[r2SCAN+D4] C₂H₄N₃S₂Cl [No. 2]: magnetic moment = 0.00 μB/atom